Simulation summary

Na6OS2 (P-3m1) | GGA-PBEsol | volume: 18.4 Å³/atom
orthorhombic TaMo2TiSi4 (Pmm2), ε_[010] = -1.5%, uniaxial | r²SCAN | volume: 14.8 Å³/atom
triclinic KC4N3 (P-1) | GGA-PBEsol | volume: 18.6 Å³/atom
tetragonal SnSi7 (I-42m) | rev-vdW-DF2 | volume: 21.9 Å³/atom
monoclinic FeMn2CrTa2 (C2/m) | GGA-PBEsol | volume: 12.8 Å³/atom
tetragonal Ga2CuRh (I-4m2) | SCAN+rVV10 | volume: 13.1 Å³/atom
InCuSnS3 (P21/m) | r²SCAN | volume: 20.9 Å³/atom
Sr2SbBr (I41/amd) | DFT-LDA | volume: 33.2 Å³/atom
tetragonal CrRb2Br4 (I4/mmm) | r²SCAN | volume: 34.0 Å³/atom
orthorhombic Al4PtIr3 (Pmmm) | r²SCAN | volume: 13.7 Å³/atom
tetragonal NiPdGe (P4/nmm), ε_[001] = -0.5%, uniaxial | SevenNet-l3i5 (machine-learned potential) | volume: 13.9 Å³/atom
orthorhombic Sn2Mg2SSe3 (Pmm2) | HISS | volume: 23.6 Å³/atom
rhombohedral Ru2Mo3Cr (R-3m), +1.2% (11-20) biaxial strain | TM | volume: 14.8 Å³/atom
orthorhombic Fe2LaCaC2 (Imma) | GGA-PBEsol | volume: 16.0 Å³/atom
tetragonal AlGa2InSb4 (P-42m), +2% (001) biaxial strain | GGA-PBEsol | volume: 30.7 Å³/atom
monoclinic SnLi2GeSe3S (Cm), -0.8% (100) biaxial strain | r²SCAN | volume: 24.0 Å³/atom